| Formula | Space group | System | Functional | Result |
|---|---|---|---|---|
| orthorhombic AuIr5 | #65 | biaxial ε∥ = -1%, (100) plane | r2SCAN | distance from Au to its farthest first-shell neighbor 2.818 Å; εzz (z normal to the (100) plane) 0.936 % |
| orthorhombic Au4Ti | #62 | biaxial ε∥ = +0.75%, (001) plane | r2SCAN | distance from Au to its farthest first-shell neighbor 3.003 Å; εzz (z normal to the (001) plane) -0.637 % |